Computed values

formula; space group; theory; result
orthorhombic TiIr2Al8; Immm, no. 71; PBEsol; "shear modulus (Hill average) 85.13 GPa; Young's modulus (Hill average) 212.0 GPa; Poisson's ratio (Hill average) 0.245"
orthorhombic BaCuGa2; Cmcm, no. 63; PET-MAD-S 1.6 (machine-learned potential); "shear modulus (Hill average) 29.60 GPa; Young's modulus (Hill average) 75.10 GPa; Poisson's ratio (Hill average) 0.269; longitudinal speed of sound in a polycrystal 3.885 km/s; transverse speed of sound in a polycrystal 2.185 km/s; elastic Debye temperature 255.3 K"
trigonal In2Al2AsSb3; P3m1, no. 156; PBEsol; "shear modulus (Hill average) 24.29 GPa; Young's modulus (Hill average) 62.82 GPa; elastic constant C11 85.44 GPa; elastic constant C12 37.65 GPa; elastic constant C13 26.86 GPa; elastic constant C33 102.5 GPa"
tetragonal CdZn4SSe4; I-4m2, no. 119; PET-MAD-S 1.6 (machine-learned potential); "shear modulus (Hill average) 26.30 GPa; Young's modulus (Hill average) 68.91 GPa; elastic constant C11 102.2 GPa; elastic constant C12 28.14 GPa; elastic constant C13 49.71 GPa; elastic constant C33 85.11 GPa"
tetragonal HfZrPt2; P4mm, no. 99; PET-OMat-S (machine-learned potential); "shear modulus (Hill average) 41.07 GPa; Young's modulus (Hill average) 112.1 GPa; elastic constant C11 178.9 GPa; elastic constant C12 112.6 GPa; elastic constant C13 115.1 GPa; elastic constant C33 201.9 GPa"
hexagonal Zr2In; P6_3/mmc, no. 194; PET-OMAD-S (machine-learned potential); "shear modulus (Hill average) 45.20 GPa; Young's modulus (Hill average) 118.0 GPa; elastic constant C11 169.0 GPa; elastic constant C12 93.51 GPa; elastic constant C13 45.83 GPa; elastic constant C33 199.5 GPa"
tetragonal TiW2CrN2; P4mm, no. 99; MACE-MPA-0 (machine-learned potential); "shear modulus (Hill average) 107.7 GPa; Young's modulus (Hill average) 286.6 GPa; elastic constant C11 427.4 GPa; elastic constant C12 266.2 GPa; elastic constant C13 181.0 GPa; elastic constant C33 429.4 GPa"
monoclinic TaNb3Ru5Co; Cm, no. 8; PET-OMat-S (machine-learned potential); "shear modulus (Hill average) 92.40 GPa; Young's modulus (Hill average) 245.4 GPa; highest zone-centre vibration of the computed cell 237.6 cm⁻¹; energy of mixing from Nb4Ru5Co and Ta4Ru5Co in the C2/m structure -4.510 meV/atom; Poisson's ratio (Hill average) 0.328; longitudinal speed of sound in a polycrystal 5.706 km/s"
hexagonal IrCo6; P-6m2, no. 187; PET-OMat-S (machine-learned potential); "shear modulus (Hill average) 102.8 GPa; Young's modulus (Hill average) 260.8 GPa; elastic constant C11 350.4 GPa; elastic constant C12 131.3 GPa; elastic constant C13 96.80 GPa; elastic constant C33 341.9 GPa"
rhombohedral LaZnPS; R-3m, no. 166; PBEsol; "shear modulus (Hill average) 26.82 GPa; Young's modulus (Hill average) 70.91 GPa; elastic constant C11 98.30 GPa; elastic constant C12 52.84 GPa; elastic constant C13 50.71 GPa; elastic constant C33 92.55 GPa"
monoclinic Co3CuNi; Cm, no. 8; EAM (force field); "shear modulus (Hill average) 67.20 GPa; Young's modulus (Hill average) 178.0 GPa; highest zone-centre vibration of the computed cell 281.0 cm⁻¹; energy of mixing from Co4Ni and Cu4Ni in the I4/m structure 10.94 meV/atom; Poisson's ratio (Hill average) 0.324; longitudinal speed of sound in a polycrystal 5.403 km/s"
orthorhombic La3Pt4Cd4; Immm, no. 71; PET-OMAD-S (machine-learned potential); "shear modulus (Hill average) 14.99 GPa; Young's modulus (Hill average) 42.57 GPa; highest zone-centre vibration of the computed cell 160.6 cm⁻¹; Poisson's ratio (Hill average) 0.420; longitudinal speed of sound in a polycrystal 3.148 km/s; transverse speed of sound in a polycrystal 1.168 km/s"
cubic Fe4PtPd; F-43m, no. 216; EAM (force field); "shear modulus (Hill average) 86.64 GPa; Young's modulus (Hill average) 229.2 GPa; elastic constant C11 309.9 GPa; elastic constant C12 168.3 GPa; elastic constant C44 99.17 GPa; Poisson's ratio (Hill average) 0.323"
orthorhombic Ti2Cu3Al; Cmmm, no. 65; PET-OMat-S (machine-learned potential); "shear modulus (Hill average) 39.62 GPa; Young's modulus (Hill average) 107.2 GPa; Poisson's ratio (Hill average) 0.353; longitudinal speed of sound in a polycrystal 5.332 km/s; transverse speed of sound in a polycrystal 2.540 km/s; elastic Debye temperature 351.9 K"
monoclinic BeZnTe2; Cm, no. 8; MACE-MPA-0 (machine-learned potential); "shear modulus (Hill average) 27.33 GPa; Young's modulus (Hill average) 70.66 GPa; Poisson's ratio (Hill average) 0.293; longitudinal speed of sound in a polycrystal 4.229 km/s; transverse speed of sound in a polycrystal 2.290 km/s; elastic Debye temperature 256.0 K"
monoclinic Ni3AlAg2Cu9; Cm, no. 8; PET-OMat-S (machine-learned potential); "shear modulus (Hill average) 44.01 GPa; Young's modulus (Hill average) 119.4 GPa; highest zone-centre vibration of the computed cell 315.4 cm⁻¹; energy of mixing from NiAgCu3 and NiAlCu3 in the R3m structure -25.07 meV/atom; Poisson's ratio (Hill average) 0.357; longitudinal speed of sound in a polycrystal 4.762 km/s"
monoclinic La3BiO3; C2/m, no. 12; MACE-MPA-0+D3(BJ) (machine-learned potential); "shear modulus (Hill average) 30.24 GPa; Young's modulus (Hill average) 80.65 GPa; Poisson's ratio (Hill average) 0.333; longitudinal speed of sound in a polycrystal 4.083 km/s; transverse speed of sound in a polycrystal 2.041 km/s; elastic Debye temperature 243.2 K"
hexagonal Sc3RuCo2Sn3; P-62m, no. 189; PET-OMat-S (machine-learned potential); "shear modulus (Hill average) 56.02 GPa; Young's modulus (Hill average) 144.4 GPa; elastic constant C11 196.9 GPa; elastic constant C12 95.31 GPa; elastic constant C13 81.63 GPa; elastic constant C33 136.2 GPa"
In2BiSe4; Imma; SevenNet-0 (machine-learned potential); "shear modulus (Hill average) 7.72 GPa; Young's modulus (Hill average) 21.83 GPa; highest zone-centre vibration of the computed cell 160.2 cm⁻¹; Poisson's ratio (Hill average) 0.414; longitudinal speed of sound in a polycrystal 2.994 km/s; transverse speed of sound in a polycrystal 1.147 km/s"
ScGaO3; C2/c; MACE-MPA-0 (machine-learned potential); "shear modulus (Hill average) 66.53 GPa; Young's modulus (Hill average) 173.9 GPa; Poisson's ratio (Hill average) 0.307; longitudinal speed of sound in a polycrystal 7.323 km/s; transverse speed of sound in a polycrystal 3.863 km/s; elastic Debye temperature 559.8 K"
orthorhombic Y2PtSi; Amm2, no. 38; PET-OMAD-S (machine-learned potential); "shear modulus (Hill average) 41.54 GPa; Young's modulus (Hill average) 108.5 GPa; Poisson's ratio (Hill average) 0.306; longitudinal speed of sound in a polycrystal 4.404 km/s; transverse speed of sound in a polycrystal 2.328 km/s; elastic Debye temperature 277.7 K"
orthorhombic TiWGe2Si2; F222, no. 22; PET-OMAD-S (machine-learned potential); "shear modulus (Hill average) 106.4 GPa; Young's modulus (Hill average) 262.2 GPa; Poisson's ratio (Hill average) 0.232; longitudinal speed of sound in a polycrystal 6.028 km/s; transverse speed of sound in a polycrystal 3.562 km/s; elastic Debye temperature 484.1 K"
TiNiGe half-Heusler; -; r²SCAN; "shear modulus (Hill average) 94.22 GPa; Young's modulus (Hill average) 236.2 GPa; elastic constant C11 268.4 GPa; elastic constant C12 105.5 GPa; elastic constant C44 103.9 GPa; Poisson's ratio (Hill average) 0.254"
tetragonal GaAl2AsSb2; I-4m2, no. 119; PET-OMAD-S+D3(BJ) (machine-learned potential); "shear modulus (Hill average) 30.17 GPa; Young's modulus (Hill average) 77.43 GPa; elastic constant C11 107.0 GPa; elastic constant C12 26.56 GPa; elastic constant C13 46.07 GPa; elastic constant C33 84.55 GPa"